Computed values

When thermal ALD of NbSi2 on Si-terminated NbSi2(10-12) from Nb(CH3)3Cl2, then Si2H6 (doses: 10 Pa for 2 s then 100 Pa for 10 s, with 5 s purges) is calculated with a mean-field microkinetic model on optB88-vdW//rev-vdW-DF2 (worse than guessing on published processes) (remark: this model missed its lab check; the model has no sink for the precursor's carbon, so any that stays limits growth; some by-products' volatility is assumed; saturation is unsure, as dense layers rebuild the surface; no growth of NbSi2, with solid C favoured; that may be false, as this functional puts deposition too far uphill; not yet steady), the net per-cycle Nb growth at 300 °C is 0.00 atoms/nm², the net per-cycle Si growth at 300 °C is 0.00 atoms/nm², the net per-cycle Nb growth at 400 °C is 0.00 atoms/nm² and the net per-cycle Si growth at 400 °C is 0.00 atoms/nm².